optB88-vdW//rev-vdW-DF2 gives the reaction cyclo[CH(SiH)CHCHCHCH]* → cyclo[CH(Si)CHCHCHCH]* + H* on Si/Ti-terminated C54-TiSi2(131) (axes a < b < c) (remark: the same calculation in rev-vdW-DF2 missed its lab check) a forward activation barrier from the adsorbed reactant of 0.34 eV. HSE06 on r2SCAN+rVV10 geometries predicts that a freestanding (110)-oriented tetragonal HfO2 (P42/nmc) thin film with a thickness of 6 cation layers (NH3 adsorbed on both surfaces at 1 per 26 Å² each, indexed to lattice parameters 3.6, 3.6 and 5.2 Å) (remark: not checked against measurements; it may have no barrier to the lower form; sensitive to the arrangement of H; only metastable) has a magnitude of the vacuum potential step across the slab of 0.02 eV. RPBE predicts that Nb3B4 (Immm, no. 71) (remark: not checked against measurements) has an e-ph coupling constant of 0.335, a λtr along the a axis of 0.329, an electron–phonon transport coupling parameter λtr for current along b of 0.352, a λtr along the c axis of 0.352 and an ω_log of 34.6 meV. HSE06//r2SCAN+rVV10 gives the removal of one surface atom as GeCl(g) on Ge(111) with one H on every top Ge atom after H→Cl exchange of 0.8 per nm² (1.25 nm² supercell) (remark: not checked against measurements; an upper bound) a minimum removal energy over the sites sampled, any ligands coming from the surface of 4.81 eV. LAK on r2SCAN geometries gives an O atom (bonded to 2 In and 1 Ga; 3.92 Å from the defect) at an O vacancy (charge +2; the missing O was bonded to 2 In and 1 Ga; nearest metals In at 1.6 Å, Ga at 2.6 Å, In at 2.6 Å, Ga at 3.1 Å and Ga at 3.6 Å) in a-InGaO (In:Ga = 1:2) (remark: such values missed their lab check; a learned potential made the glass; includes a lasting rearrangement of the glass) a ¹⁷O quadrupole coupling constant (C_Q) of 3.84 MHz. LAK on r2SCAN geometries gives an O atom (bonded to 1 In, 1 Ga and 2 Zn; to 1 In and 3 Zn without the defect; 2.80 Å from the defect) at interstitial H (charge -1; as a hydroxyl; nearest metals Zn at 2.4 Å, Zn at 2.4 Å, Zn at 2.4 Å, Ga at 2.6 Å and In at 2.7 Å) in amorphous In-Ga-Zn oxide (In:Ga:Zn = 5:1:6) (remark: such values missed their lab check; a learned potential made the glass; it may ionize in a larger cell; metals trap two of the electrons, and in HSE06 such forms are almost never as stable as charge +1; includes a lasting rearrangement of the glass) a ¹⁷O quadrupole coupling constant (C_Q) of 2.36 MHz. ωB97X-D3(BJ) gives the transition state of the gas-phase ligand exchange Ta((CH3)3CN)(N(CH3)2)3 + BH3 → TaH((CH3)3CN)(N(CH3)2)2 + BH2N(CH3)2 (reaction step 2 of 2 on the singlet potential energy surface) an imaginary frequency ν‡ (absolute value) of 98 cm-1, a bond length d_Ta–B of the additional bond between the two reacting species of 3.06 angstrom, a Ta-B Mayer bond order (extra bond between the reactants) of 0.16 and a Hirshfeld fragment charge (first reactant) of 0.20 e. r2SCAN ΔSCF on r2SCAN+rVV10 geometries predicts that a Mo atom (bonded to O and 4 Cl, and to O of the surface) of intact adsorbed MoOCl4 on bare m-ZrO2(-111) surface (at a coverage of 0.75/nm²) (remark: its lab check passed, but had no case like this; partly dissociated, with a bond stretched by over 18%; its calibration, in a metal, may not carry over; less sure, as electrons probably drifted into a level that the hole pulls down; functionals disagree widely; less sure for a transition metal in a compound) has a Mo 3d5/2 BE (vs. E_vac of the adsorbate-free surface, one-point calibration to experiment) of 237.74 eV. HSE06 on r2SCAN geometries gives a Ga atom (neighbours O at 1.87, 1.90 and 1.90 Å; nearest metal Ga at 3.03 Å; 1.72 Å from the defect) with the most spin in its sphere at an O vacancy with one H 2.3 Å away (charge 0; as H on metal; the missing O was bonded to 1 In and 2 Ga; the metals nearest to the vacant site are Ga at 1.7 Å, Ga at 2.0 Å, In at 2.2 Å, Zn at 3.1 Å and Ga at 3.2 Å) in amorphous In-Ga-Zn oxide (In:Ga:Zn = 1:4:1) (remark: a learned potential made the glass; this form is never the stable one in HSE06) a s-projected atomic spin population (PAW sphere) of 0.156 electrons, a p-orbital spin population in the atom's PAW sphere of 0.121 electrons and an on-site d spin population (PAW sphere) of 0.008 electrons. optB88-vdW//rev-vdW-DF2 gives CH3CH2O adsorbed on Ir(111) precovered with 7.8 CO per nm² (1.03 nm² cell) (remark: the same calculation in rev-vdW-DF2 missed its lab check on clean surfaces) a formation energy (gas-phase references: CH4, H2O, H2) of 1.57 eV and a ΔE_ads relative to the clean surface (positive = weaker adsorption) of 0.17 eV. optB88-vdW on rev-vdW-DF2 geometries predicts that an ordered monolayer of the carboxylic acid C13H26O2 (R-COOH → RCOO* + H*, R = dodecyl, H* on a surface anion) on clean wurtzite ZnO(10-10) (packing density 4.47 molecules/nm², 3 per supercell) (remark: not checked against measurements) has a ΔE_rxn per molecule (vs uncoated surface + gas, negative if favourable) of -3.42 eV. RPBE on rescaled r2SCAN geometries predicts that the Al-B pair (Al on Ru's site and interstitial B) in Ru (P63/mmc) (96-site supercell, 3.56 Å apart, sharing 2 host neighbours, B beside 6 Ru) (remark: not checked against measurements; the interaction reaches far, so further shells and periodic images may matter) has an E_bind (> 0 attractive, < 0 repulsive) of 0.077 eV. GGA-PBEsol gives wurtzite Al0.75Sc0.25N co-doped with Mg (2.08% of cation sites) and Zr (2.08% of cation sites) (zero stress, single Al34Sc12ZrMgN48 SQS, homogeneous polarization switching via the nonpolar h-BN-like phase) (remark: not checked against measurements) a ΔEsw (switching barrier) of 76.2 meV per formula unit, a ΔE between final and initial polarization states, E_final − E_initial, with dopants kept on their original sites of 6.2 meV per formula unit and a half the switched polarization along c of 113.3 μC cm⁻². rev-vdW-DF2 gives the band of the O-H stretch of hydrogen-bonded OH bonded to Si (the lower in wavenumber of 2 such; one mode per cell) at the reacting site before the step In-O-H* + HfCl4 → In-O-HfCl3* + HCl (earlier: InMe3 binds at O-H and loses Me as CH4, then H2O replaces the grafted group's Me with OH, releasing CH4 (twice)) on α-cristobalite SiO2(101) with a single-silanol density of 4.9 nm⁻² (1.6 nm² surface cell) (remark: such values missed their lab check in r2SCAN+rVV10) a harmonic frequency ω of 3215 cm-1. optB86b-vdW predicts that a bilayer of GaSe-type GaInS2 (S-In-Ga-S from the bottom) on SnSe2 in AbC AbbA stacking (bottom-up stacking notation, uppercase anions, strained into a commensurate 1×1 cell) (remark: not checked against measurements; sensitive to the choice of valence shells) has an interlayer gap Δz between the interfacial atomic planes of 2.996 angstrom. LAK on r2SCAN geometries predicts that a Zn atom (bonded to 4 O; 2.37 Å from the defect) at interstitial H (charge +1; as a hydroxyl; nearest metals Zn at 2.4 Å, Ga at 2.4 Å, Zn at 2.5 Å, Zn at 2.7 Å and Ga at 2.9 Å) in a-GaZnO (Ga:Zn = 1:2) (remark: such values missed their lab check; a learned potential made the glass) has a nuclear quadrupole coupling constant C_Q of ⁶⁷Zn of 7.0 MHz. r2SCAN molecular dynamics gives the recoil ejection of MoN from the surface of initially bare Mo(100), then modified (added N: 1.3 per nm²) (kick along the outward normal to the group MoN as a whole with ligands that it shared with its neighbours, which has 9 Mo-Mo and 4 N-Mo bonds to the surface and whose Mo lies 0.60 Å below the highest atom, 0.79 nm² cell at 0 K) (remark: not checked against measurements; r2SCAN probably overstates the slab's magnetism) an estimated outward kinetic energy Ek retained by the molybdenum atom after ejection by a recoil of 8.047 eV of 0.33 eV, an estimated outward kinetic energy Ek retained by the molybdenum atom after ejection by a recoil of 8.49 eV of 0.81 eV, an estimated outward kinetic energy Ek retained by the molybdenum atom after ejection by a recoil of 9.438 eV of 1.75 eV and an estimated outward kinetic energy Ek retained by the molybdenum atom after ejection by a recoil of 15.73 eV of 7.29 eV. HSE06 on r2SCAN geometries predicts that an O atom (bonded to 4 In; 2.97 Å from the defect) at an O vacancy holding one H (charge -1; as H on metal; the missing O was bonded to 3 In and 1 Zn; nearest metals In at 1.6 Å, In at 2.0 Å, Zn at 2.1 Å, In at 2.7 Å and In at 3.4 Å) in a-In–Ga–Zn–O with cation ratio In:Ga:Zn = 5:1:3 (remark: such values missed their lab check; a learned potential made the glass; it may ionize in a larger cell; metals trap two of the electrons, and in HSE06 such forms are almost never as stable as charge +1) has a ¹⁷O quadrupole coupling constant (C_Q) of 3.04 MHz. PBEsol ΔSCF on r2SCAN+rVV10 geometries predicts that a Ga atom (bonded to 3 C, and to N of the surface) of intact adsorbed GaMe3 on clean GaN(10-10) surface (at a coverage of 1.01/nm²) (remark: its lab check passed, but had no case like this; its calibration, in a metal, may not carry over; at best metastable, as a reacted form is lower) has a Ga 2p3/2 BE (vs. E_vac of the adsorbate-free surface, one-point calibration to experiment) of 1120.81 eV. PBEsol on r2SCAN+rVV10 geometries gives perovskite (BaTiO3)_8 containing 6 Ba-site Y and 6 Ti-site Al (one SQS supercell, zero stress, Cc symmetry, apc ≤ bpc ≤ cpc) (remark: not checked against measurements) an average BEC of O along a of -2.53 e, an average Z*bb(O) of -2.49 e and a mean Z*cc(O) of -2.49 e. RPBE on r2SCAN geometries gives vacancy-mediated migration of La in Au (Fm-3m, no. 225) (occupying the Au lattice site, associated with a missing Au atom) (remark: not checked against measurements) a barrier to long-range 3D migration of 0.31 eV, an energy of the highest solute–vacancy exchange transition state above the lowest-energy solute–vacancy pair of 0.17 eV and a solute–vacancy binding enthalpy at 0 K (positive when the pair is bound) of 0.29 eV. r²SCAN gives Rh interstitial in a-La2O3 (q = +2, midgap Fermi level, mean over the most stable site in each supercell) (remark: not checked against measurements; a learned potential made the glass; the glass settled further in some cells) a solution energy referenced to bulk Rh of 1.60 eV and a solution energy relative to an isolated Rh atom of -3.80 eV. r2SCAN+rVV10 gives the ligand transfer O* + CF4 → O-CF3* + F*, which hands F to a top In atom (originally bonded to 5 O) on clean In2O3(111) surface of the bixbyite phase (1.78 nm² supercell) a TS Bader partial charge on the reacting In atom of 1.99 e, a TS Bader partial charge on the reacting O atom of -1.12 e, a TS Bader partial charge on the reacting C atom of 2.34 e and a TS Bader partial charge on the reacting F atom of -0.63 e. HSE predicts that Cu on the La site in hexagonal La2O3 (P-3m1, no. 164) (overall spin moment 1 μB when the defect charge is +1, 0 μB when it is 0) (remark: it has rearranged away from the named sites; the same atoms are lower as another defect; the host itself traps this carrier about as well) has a (1+/0) charge transition level above the VBM of 0.66 eV and a (1+/0) charge transition level below the CBM of 4.58 eV.